| Compound | Symmetry | Case | Theory | Result |
|---|---|---|---|---|
| LaNi<sub>2</sub>Ga | P6<sub>3</sub>/mmc, no. 194 | (10-10) slab, 7.2 Å slab | DFT (r2SCAN) | E<sub>vac</sub> − E<sub>F</sub> 3.3 eV |
| NaAlSe<sub>2</sub> | I-42d, no. 122 | - | DFT (LDA) | direction-averaged hole mass m<sub>h</sub> (harmonic mean) 0.521 m_0; stiffness matrix element C11 77.19 GPa; stiffness matrix element C12 29.16 GPa; stiffness matrix element C13 29.33 GPa; stiffness matrix element C33 25.82 GPa; stiffness matrix element C44 17.66 GPa |